DFT results

At the r²SCAN level, La2MgIn9 in P4/mmm shows a Mg NQCC (absolute value) of 0.236 MHz and a highest NQR transition frequency for Mg of 0.071 MHz.

At the r2SCAN + SOC level, KBi₃O₄Cl₂ in Amm2, #38 shows an Eg (r2SCAN+SOC) of 2.58 eV.